Calculations on the reaction O-Ni(dmamp)* + H2O → O-Ni(OH)* + Hdmamp (co-reactant's ligand exchange; following O-H* + Ni(dmamp)2 → O-Ni(dmamp)* + Hdmamp; the grafted Ni is bonded to one O and one OH of the surface; dmamp = 1-dimethylamino-2-methyl-2-propoxo) on hydroxylated (101) surface of α-cristobalite SiO2, 4.9 OH nm⁻², all single silanols (cell cross-section 1.63 nm² parallel to the surface) with RPBE//r2SCAN+rVV10 (remark: not checked against measurements; its electronic state is in doubt; the reference surface isn't in its lowest form; the reference surface relaxed to a lower form) yield a binding energy before reaction (negative if bound) of -0.35 eV, an energy of the separated products relative to the separated reactants of 0.54 eV, an energy of reaction from isolated reactants to isolated products, at the best site identified of 0.29 eV and a product-complex energy relative to the separated reactants (products adsorbed, not yet desorbed) of 0.07 eV.